- CaCuO3 in Pnma, (210) face: r2SCAN surface energy 1.0 J/m²
- In3TaSe4 in I-43m: B3LYP volume 34 Å³ per atom
- WMo2Tc3Al in P4/mmm, (107) face: r2SCAN surface energy 2.9 J/m²
- Mg2PbAs2 in P63/mmc: r2SCAN+rVV10 density 5.50 g/cm³, energy above competing phases 54 meV/atom, cohesive energy 3.07 eV/atom
- Ge3SiO8 in Immm: r2SCAN electrons' distance to the next band at their edge 2.31 eV, holes' least distance to the next band, among the states near their edge 0.74 eV, hole mass in the lightest direction 1.18 mₑ, hole mass in the heaviest direction 1.89 mₑ, distance from the holes' edge to the other spin's 0.00 eV, holes' distance to the next band at their edge 0.81 eV
- Hf2V3Si in R-3m: r2SCAN volume 16 Å³ per atom
- Rb2Hf3O6(O2) in P-1, (001) surface: r2SCAN surface energy 0.3 J/m²
- MgBe3Se4 in P-43m, temperature: 300: Boltzmann equation in PET-MAD, on a structure that the potential relaxed and DFT didn't mean lattice thermal conductivity at 300 K by the Boltzmann equation in a learned potential 30.82 W/(m K), lattice thermal conductivity in its best direction at 300 K by the Boltzmann equation in a learned potential 30.82 W/(m K), lattice thermal conductivity in its worst direction at 300 K by the Boltzmann equation in a learned potential 30.82 W/(m K), ratio of the best direction's lattice thermal conductivity to the worst's at 300 K by the Boltzmann equation in a learned potential 1.00, mean lattice thermal conductivity with one isotope of each element at 300 K by the Boltzmann equation in a learned potential 35.56 W/(m K), mean width of the phonons, as a share of their frequency, at 300 K by the Boltzmann equation in a learned potential 0.58 %
- Sc4Nb4MoC4N5 in P-3m1: PBEsol density 6.50 g/cm³, energy above competing phases 52 meV/atom, states at Fermi level 0.24 per eV per atom
- ordered W0.25Mo0.75Re in Pmm2: PBEsol logarithmic mean energy of the phonons that couple 13.8 meV, London penetration depth without defects 58 nm, coherence length without defects 13 nm, spread of the superconducting gap over the Fermi surface 29 %, product of λ and the phonons' mean square energy 378 meV²
- BaCuO2 in P3121: r2SCAN+U calculated least direct gap 0.65 eV, calculated band gap with spin-orbit coupling 0.66 eV
- Na3NdAs in P4/nmm: r2SCAN formation energy -0.6 eV per atom